Calculated properties

Q: What does one-shot HSE06 on r2SCAN+rVV10 orbitals and geometries give for a free-standing (111) slab of polar orthorhombic (Pca21) Hf$_{0.5}$Zr$_{0.5}$O$_{2}$ with 6 cation layers (c as polar axis, alternating Hf and Zr planes, 1×2 cell, positive face terminated by 2 OH⁻ and negative face by 2 H⁺, 2 La for Hf with 1 O vacancy per cell of 91 Å², dopants in the outermost cation layer on the positive side) (remark: the same calculation in r2SCAN+rVV10 missed its lab check; includes a lasting rearrangement of the host)?
A: The ΔE$_{seg}$ referenced to the film's central layers (negative if exothermic) is -2.379 eV per La.